compound & space group & case & measured & method & result \\
\hline
calcium selenate & Imma & - & CaSeO4 (tetragonal, I41/a): density = 3.93 g/cm³ & r2SCAN meta-GGA & density 3.68 g/cm³; energy above competing phases 35 meV/atom; cohesive energy 4.44 eV/atom \\
Mn2GeSe5 & Pm & - & - & r2SCAN+rVV10 & density 5.57 g/cm³; energy above competing phases 53 meV/atom; cohesive energy 3.61 eV/atom; states at Fermi level 0.25 per eV per atom \\
MoAsO4 & Cc & - & - & r2SCAN+U & density 5.75 g/cm³; energy above competing phases 112 meV/atom \\
Ta2MoN & Pmma & - & - & r2SCAN meta-GGA & density 14.16 g/cm³; energy above competing phases 104 meV/atom; cohesive energy 7.28 eV/atom; states at Fermi level 0.40 per eV per atom \\
Fe2Pd3CuAl6 & Immm & - & - & r2SCAN meta-GGA & density 6.78 g/cm³; energy above competing phases 31 meV/atom; cohesive energy 4.48 eV/atom; states at Fermi level 0.33 per eV per atom \\
HgZn2O3 & Cc & - & - & r2SCAN+rVV10 & density 8.00 g/cm³; energy above competing phases 22 meV/atom; cohesive energy 3.35 eV/atom \\
Zr5C3 & P21/m & - & - & r2SCAN meta-GGA & density 6.25 g/cm³; cohesive energy 7.22 eV/atom; states at Fermi level 0.429 per eV per atom \\
BaSc2Sn3 & C2/m & - & - & r2SCAN meta-GGA & density 5.34 g/cm³; energy above competing phases 72 meV/atom; cohesive energy 3.99 eV/atom; states at Fermi level 0.42 per eV per atom \\
Re4Os5B & P-3m1 & - & - & r2SCAN meta-GGA & density 21.03 g/cm³; energy above competing phases 28 meV/atom; cohesive energy 7.72 eV/atom; states at Fermi level 0.48 per eV per atom \\
Sc2TiAl & P3m1 & - & - & r2SCAN meta-GGA & density 3.38 g/cm³; energy above competing phases 37 meV/atom; cohesive energy 4.34 eV/atom; states at Fermi level 0.85 per eV per atom \\
YBeZrN3 & Cmcm & spin-unpolarized & - & r2SCAN meta-GGA & density 5.48 g/cm³; cohesive energy 6.31 eV/atom \\
Ba2MoSnAs4 & P-1 & - & - & r2SCAN meta-GGA & density 5.54 g/cm³; energy above competing phases 114 meV/atom; cohesive energy 3.78 eV/atom; states at Fermi level 0.26 per eV per atom \\
NaTcO(AsO4) & Pna21 & - & - & r2SCAN meta-GGA & density 4.06 g/cm³; energy above competing phases 31 meV/atom; cohesive energy 4.69 eV/atom \\
Ti2VCoZnSi & Pc & - & - & r2SCAN meta-GGA & density 6.06 g/cm³; energy above competing phases 90 meV/atom; cohesive energy 4.60 eV/atom; states at Fermi level 0.65 per eV per atom \\
CaPtGa2O5 & Pnma & - & - & r2SCAN meta-GGA & density 6.43 g/cm³; energy above competing phases 244 meV/atom; cohesive energy 4.87 eV/atom \\
Na3Mg3Hf7TaN14 & R3 & - & - & r2SCAN meta-GGA & density 9.02 g/cm³; cohesive energy 6.11 eV/atom \\
Sr3MgAs6O18I2 & R3 & - & - & r2SCAN+rVV10 & density 4.74 g/cm³; energy above competing phases 17 meV/atom; cohesive energy 4.61 eV/atom \\
ZnGaPS & R3m & - & - & r2SCAN meta-GGA & density 4.12 g/cm³; energy above competing phases 25 meV/atom; cohesive energy 3.39 eV/atom \\
La5Mn3N8 & Pmmm & - & - & r2SCAN meta-GGA & density 6.79 g/cm³; energy above competing phases 16 meV/atom; cohesive energy 5.45 eV/atom; states at Fermi level 0.17 per eV per atom \\
In7Si & Fm-3m & - & - & r2SCAN meta-GGA & density 6.95 g/cm³; cohesive energy 2.51 eV/atom; states at Fermi level 0.45 per eV per atom \\
In2GeTe4 & P21 & - & - & r2SCAN+rVV10 & density 5.91 g/cm³; energy above competing phases 31 meV/atom; cohesive energy 3.06 eV/atom; states at Fermi level 0.07 per eV per atom \\
Mg3B2N4 & R-3m & - & - & r2SCAN meta-GGA & density 2.12 g/cm³; energy above competing phases 145 meV/atom; cohesive energy 5.05 eV/atom \\
B2O2S & P1 & - & - & r2SCAN+rVV10 & density 1.82 g/cm³; cohesive energy 6.12 eV/atom \\
ZnBeWMoN4 & Pm & - & - & r2SCAN meta-GGA & density 8.82 g/cm³; energy above competing phases 34 meV/atom; cohesive energy 5.41 eV/atom \\